compound & space group & case & method & remark & result \\
\hline
MnPt₆Ti₅(001) surface & Immm & 5.9 Å thick film & r2SCAN meta-GGA & doubtful & magnetization M 0.23 μB/atom \\
N₇Ti₂Zr₅ & I4/mmm & Nb_Ti defect, 10% Nb doping & GAM & - & average DOS within approximately ±0.4 eV of the Fermi level 0.420 states/eV per atom \\
S₂Se₄Zr₃ & C2/m & atomically thin sheet, 2 ML & HSE06+D3(BJ) & doubtful & effective mass of electrons 0.45 m_e \\
ClFH₈N₂ & F4̄3m & - & SevenNet-l3i5 (machine-learned potential) & doubtful: the cell and its end members may not have kept one structure & mixing enthalpy with respect to P4̄3m H₄NF and P4̄3m H₄NCl 37.01 meV/atom \\
Co₂Pt & - & (110)-cut slab, approx. thickness: 7 Å, orientation: {100} (parent cubic basis), substitution: Rh for outermost Co & HSE06 hybrid DFT & - & computed E_gap 0.00 eV \\
BaP₂Pt & P2/m & Pd_Pt defect, 1 out of 8 & HSE06 hybrid DFT & - & energy of substitution 0.49 eV \\
AlGaSe₄Te & I4̄ & - & DFT-LDA & - & formation energy -0.51 eV per atom \\
PbSr₂(001) surface & Pnma & 15.1 Å thick film & r2SCAN+SOC & - & IP 2.58 eV \\
MgZrN2 & Pnma & (100) surface, 9.6 Å film & DFT (PBEsol) & - & specific surface energy 1.49 J/m2 \\
rhombohedral perovskite KNbO₃ & - & H_O defect, 1 out of 21 & DFT (PBEsol) & - & energy of substitution 3.74 eV \\
Al₃Ni₂Pd & P4/mmm & - & PET-OMat-S (machine-learned potential) & - & formation energy -0.72 eV per atom \\
Ag₂IrZn₅ & C2/m & - & r2SCAN meta-GGA & - & average DOS within approximately ±0.4 eV of the Fermi level 0.272 states/eV per atom \\
B₂Ba₃Pt₇ & C2/m & Ga_B defect, 1 out of 6 & EV93 & - & average DOS within approximately ±0.4 eV of the Fermi level 0.296 states/eV per atom \\
Cr2O3 & - & (010) film, about 8 Å thick, with V for the outermost Cr & r2SCAN meta-GGA & - & work function 4.32 eV \\
HfNi₂Te₃ & C2/m & - & PBEsol+DMFT & - & maximum dynamically screened moment of a d shell in the paramagnetic state 0.278 Bohr magnetons; largest instantaneous d-shell magnetic moment 1.013 Bohr magnetons; effective mass enhancement 1.677 \\
SrScPd2Al & I-4m2 & - & r2SCAN meta-GGA & - & formation energy -0.74 eV per atom \\